Computed values

compound, case, method, remark, net spin magnetization summed over all As sites [electrons], net spin magnetization summed over all C sites [electrons], net spin magnetization summed over all Ga sites [electrons]
zinc-blende GaAs, "pair made of a vacant As site and C on the As site, q = +1, S = 1/2, approximate Cs symmetry", DD-PBE0 on HSE06 geometries, this charge is never the stable one, 0.24, 0.00, 0.75